Computed values

Within DFT-LDA, a NiPd5(110) slab in No. 123 (5.8 Å film) is found to have a magnetic moment of 0.3 μB/atom.
The point defect Re_Ni in nickel in No. 225 (1 in 27) was studied in r²SCAN, where its substitutional energy equals 0.5 eV.
Within r²SCAN, Zn3S2Te in No. 186 is found to have a ΔHf of -0.8 eV per atom.
Th3P4-type Pa3As4 was studied in r²SCAN, where its cell parameter a equals 8.563 angstrom.
The point defect Te_Se^× (site 1 of 2) in PtSeTe in No. 164 (36-atom cell) was studied in N12, where its N(E) within ~0.4 eV of EF equals 0.368 states/eV per atom.
a ZnTi(101) slab in No. 123 (13.5 Å film) was studied in DFT-LDA, where its E_vac − EF equals 4.6 eV.
a PtRh2Ru(100) slab in No. 139 (3.8 Å film) was studied in PET-OMat-S (machine-learned potential), where its surface energy equals 2.4 J m-2.
Within r²SCAN, the point defect N_i^× in Bi3In3Zr10 in No. 189 (32-atom cell, from the pure elements) is found to have a ΔEf of -3.9 eV.